Formula	Space group	Theory	Remark	Bulk modulus [GPa]
CrNi2Sn	No. 221	MACE-MPA-0 (machine-learned potential)	not the ground state	129
Ca5Mg	No. 12	DFT-PBEsol	-	19
AuGeSb	No. 216	DFT (r2SCAN)	-	86
In4Te2SeS	R3m	PET-OMAD-S+D3(BJ) (machine-learned potential)	-	33
BaPb3O4	No. 65	MACE-MPA-0 (machine-learned potential)	-	84
Dy3Ag3Si2Ge	No. 189	PET-OMat-S (machine-learned potential)	-	86
ZrAu3	No. 59	DFT (r2SCAN)	-	158
PtSSe	No. 186	r²SCAN+rVV10	-	49